First-principles data

According to DFT-r2SCAN, BaSrZrSnO6 in F-43m has a net magnetization of 0.0 μB/atom.
At the DFT-r2SCAN level, the scandium titanium nitride ScTi<sub>4</sub>N<sub>6</sub> in Cmcm shows a net magnetization of 0.0 μB/atom.
At the DFT-r2SCAN level, intermetallic Mn<sub>2</sub>Ni in I4/mmm shows a net magnetization of 0.0 μB/atom.
At the HSEsol level, La2Sn2O7 in Fd-3m shows a net magnetization of 0.0 μB/atom.